formula, space group, case, functional, remark, result
h-BN, P63/mmc, "Al on B's site next to B on N's site, at the measured lattice, charge +1, spin 1/2, about Cs symmetry, nucleus: B with 2 B at 1.59 to 1.60 Å, part of the defect and with the most spin", HSE06, -, boron-11 quadrupole coupling constant (QCC) -6.23 MHz; EFG asymmetry (Vxx − Vyy)/Vzz 0.76; ∫(ρ↑ − ρ↓) dV over the atom's Voronoi cell 0.495 electrons; PAW-sphere s spin population of the atom 0.047 electrons; site-projected net spin of p character (PAW sphere) 0.227 electrons
4H-SiC, -, "boron–magnesium defect pair (B_{Si}–Mg_{Si}), 4H polytype, charge -1, spin 1, on the quasi-cubic site of Si and the quasi-cubic site of Si, about C1 symmetry, nucleus: B with 4 C at 1.67 to 1.78 Å, part of the defect, 1.67 Å from the atom with the most spin", PBEsol on HSE06 geometries, "the ground state is unsure; the sign means little, as η is near 1", boron-11 quadrupole coupling constant (QCC) -0.52 MHz